Simulation summary

We ran PBE0 on ZnCdTe₂ (P-4m2) (remark: doubtful: it includes the strain energy of another functional's geometry) and found that its formation energy referenced to the F-43m phases of CdTe and ZnTe is 9.985 meV/atom.